DFT results

According to r2SCAN, AlGa2LuO6 (No. 146) has a lattice parameter along the a axis of 5.106 Å, a cell length c of 13.73 Å, a ρ_calc of 7.030 g/cm3 and an average nearest-neighbour interatomic distance of 1.946 Å.